Computed values

Formula, Case, Functional, Remark, Result
amorphous Si3N4 slab terminated by NH2 (4.3 nm⁻²) and NH (4.3 nm⁻²), "surface N atom (bonded to 3 Si, and to Hf of the adsorbate; 1.5 Å below the adsorbate-free surface's top heavy atom) beside intact adsorbed HfBr4, areal coverage of 0.86 per square nanometer", HSE06 ΔSCF on r2SCAN+rVV10 geometries, "its lab check passed, but had no case like this; one small patch, and a learned potential made the glass; the surface is metastable, as it has a lower form; at best metastable, as a reacted form is lower", N 1s core-electron binding energy (CEBE) from the adsorbate-free substrate's vacuum level on a scale anchored to one measured line 402.13 eV; N 1s relative binding energy (substrate line set to zero) 1.06 eV
amorphous SiO2 bearing 4.1 OH groups per square nanometer, "N atom (in C4H12NSi; bonded to H, C and Si; accepting an H bond from O) of the adsorbed product of the step O-H* + SiH2(NHtBu)2 → O-SiH2(NHtBu)* + tBuNH2, areal coverage of 0.69 per square nanometer", PBEsol ΔSCF on r2SCAN+rVV10 geometries, "its lab check passed, but had no case like this; one small patch, and a learned potential made the glass; the surface is metastable, as it has a lower form; the product may have lower forms", N 1s core-electron binding energy (CEBE) from the adsorbate-free substrate's vacuum level on a scale anchored to one measured line 404.34 eV